Calculated properties

Compound, Space group, System, Method, Remark, Result
MnFe2PdNi2, P4mm, "(110) surface, 3.7 Å film", r²SCAN, -, electron work function 4.55 eV
ilmenite-type LiNbO3, R-3, "S on the O site (SO), substitution level 1/24", vdW-DF-cx, doubtful: it includes the strain energy of another functional's geometry, substitutional energy 3.50 eV
RbAgBr3, I4/m, -, r²SCAN, -, density of electronic states g(E) within roughly 0.4 eV on either side of the Fermi level 0.238 states/eV per atom
CoCu3Al (110), I4mm, 3.8 Å thick film, r²SCAN, -, specific surface energy 1.62 J/m^2
cubic BaZrO3, Pm-3m, "Br on the O site (BrO), substitution level 1/24", rev-vdW-DF2, doubtful, net spin magnetic moment per cell 0.028 μB; largest atomic spin magnetic moment 0.005 μB
In4Ga3As7, Cm, "Pb on the In site (PbIn) (site 3 of 4), substitution level 1/12", r²SCAN, -, a-axis length 18.29 angstrom; lattice parameter b 4.196 angstrom; c 10.31 angstrom; average distance from the dopant site to its 4 nearest neighbors 2.753 angstrom; change in average atomic volume 1.354 %
Ta3NbAs2P2, Cm, -, r²SCAN, -, atomic volume 16.6 Å³/atom
HfRh6Si4, P-6m2, "Ru on the Rh site (RuRh) (5-fold site), substitution level 1/18", DFT-LDA, -, density of electronic states g(E) within roughly 0.4 eV on either side of the Fermi level 0.415 states/eV per atom